compound & space group & theory & result \\
\hline
Hg3 In2 Se6 & Cm & optB86b-vdW & magnetic moment 0.0 μB per atom \\
Na1 O6 Sb1 Sr3 & R-3c & DFT-r2SCAN & calculated energy band gap 3.8 eV \\